First-principles data

MoTa (No. 221) by GGA-PBEsol (remark: doubtful) → density of states within about 0.4 eV of the Fermi level 0.660 states/eV per atom
ordered WGe₀.₅Si₁.₅ (No. 43), As atom occupying a Si lattice site (next to 3 Ge, 2 Si and 5 W), 1 in 12 by revTPSS → density of states within about 0.4 eV of the Fermi level 0.186 states/eV per atom
tetragonal iron disilicide, neutral interstitial B, 24-atom cell by GGA-PBEsol → density of states within about 0.4 eV of the Fermi level 0.445 states/eV per atom, largest spin moment on one atom 0.000 μB
Ni₃Co₃Fe₂ (No. 115), Li atom occupying a Ni lattice site (next to 4 Co, 4 Fe and 4 Ni), 16.7% Li by GGA-PBE → density of states within about 0.4 eV of the Fermi level 0.820 states/eV per atom, spin polarisation near the Fermi level -50.74 %, net spin moment of the cell 23.13 μB, largest spin moment on one atom 2.767 μB
Pd2SiGe (Pmc21), Ga substituting for Si, 1 in 8 by GGA-PBE → density of states within about 0.4 eV of the Fermi level 0.261 states/eV per atom
HgCuBa₂S₄ (No. 123) by GGA-PBEsol (remark: doubtful) → density of states within about 0.4 eV of the Fermi level 0.116 states/eV per atom
dimolybdenum nitride (No. 194) by PW91 → density of states within about 0.4 eV of the Fermi level 0.718 states/eV per atom
6R-tantalum disulfide (No. 160), Br atom occupying a S lattice site (site 4 of 4), 1 in 16 by rVV10 → density of states within about 0.4 eV of the Fermi level 0.448 states/eV per atom
SnVTe₄ (No. 10), neutral vanadium vacancy, 24-atom cell by r2SCAN+rVV10 → density of states within about 0.4 eV of the Fermi level 0.617 states/eV per atom, spin polarisation near the Fermi level 6.85 %, net spin moment of the cell 1.929 μB, largest spin moment on one atom 1.806 μB
Cu₂Ni (No. 71), neutral Ni vacancy, 27-atom cell by r2SCAN+rVV10 (remark: doubtful) → density of states within about 0.4 eV of the Fermi level 0.731 states/eV per atom
Pt₅Ca (No. 191), Sr atom occupying a Ca lattice site, 1 in 6 by GGA-PBE → density of states within about 0.4 eV of the Fermi level 0.664 states/eV per atom
MoTiBa₂O₆ (No. 123) by GGA-PBEsol → density of states within about 0.4 eV of the Fermi level 0.249 states/eV per atom
Cd₂Ru₂LaB (No. 123) by GGA-PBE → density of states within about 0.4 eV of the Fermi level 0.659 states/eV per atom
Ni₂ZnO₄ (No. 88), In atom occupying a Zn lattice site, 1 in 4 by GGA-PBEsol → density of states within about 0.4 eV of the Fermi level 0.517 states/eV per atom, spin polarisation near the Fermi level 82.63 %, net spin moment of the cell 8.949 μB, largest spin moment on one atom 0.902 μB
TiTa2Co9 (P4/mmm), Ni substituting for Co (site 4 of 4), 5.56% Ni by GGA-PBEsol → density of states within about 0.4 eV of the Fermi level 1.126 states/eV per atom
CuPt-ordered Ga2AsSb (R3m), Ge substituting for As, 1 in 7 by r2SCAN+SOC → density of states within about 0.4 eV of the Fermi level 0.120 states/eV per atom
Hf3ZrTi2N6 (Pm) by LDA → density of states within about 0.4 eV of the Fermi level 0.346 states/eV per atom
AlBa₂Sb (No. 38), neutral interstitial Ba, 32-atom cell by GGA-PBE (remark: doubtful: the average over energy may be far from the value at the Fermi level itself, and can even change the other way) → density of states within about 0.4 eV of the Fermi level 0.666 states/eV per atom
VTaTe₈ (No. 89) by RPBE → density of states within about 0.4 eV of the Fermi level 0.325 states/eV per atom, spin polarisation near the Fermi level 2.91 %, largest spin moment on one atom 1.211 μB
α′-InAg₃, neutral In vacancy, 32-atom cell by PBE+D3(BJ) (remark: doubtful) → density of states within about 0.4 eV of the Fermi level 0.298 states/eV per atom
ordered Sn₀.₈₇₅Ge₀.₁₂₅ (No. 215) by GGA-PBEsol → density of states within about 0.4 eV of the Fermi level 0.102 states/eV per atom, energy of mixing from Ge and Sn in the Fd-3m structure 19.62 meV/atom
ruthenium (No. 225), neutral interstitial N, 27-atom cell by GGA-PBEsol → density of states within about 0.4 eV of the Fermi level 0.953 states/eV per atom
NbSnS4 (P2/m), neutral Sn vacancy, 24-atom cell by PBE+D3(BJ) → density of states within about 0.4 eV of the Fermi level 0.169 states/eV per atom
TaTiC₂ (No. 166), neutral Ti vacancy, 28-atom cell by GGA-PBE → density of states within about 0.4 eV of the Fermi level 0.241 states/eV per atom